DFT results

HfO2 (#29), Y–H complex (Y_Hf–H_i), charge -1, spin 1/2, about C1 symmetry, nucleus: O with 4 Hf at 2.12 to 2.25 Å and 1 H at 2.32 Å, 2.32 Å from the atom with the most spin by PBEsol on HSE06 geometries (remark: this charge is never the stable one; the electron may be partly the host's own) → ¹⁷O isotropic hyperfine coupling constant -16.1 MHz, axial component of the ¹⁷O hyperfine tensor, (A∥ − A_iso)/2 -7.55 MHz, ¹⁷O CQ -1.35 MHz, net spin within the atom's Voronoi cell 0.048 electrons